Calculated properties

According to r²SCAN, orthorhombic ZrTi5 (Cmmm) has a density of states within about 0.2 eV of the Fermi energy of 1.642 states/eV per atom, a ħω_p (directional average) of 3.357 eV and a directionally averaged resistivity–mean free path product of 10.77 10⁻¹⁶ Ω m².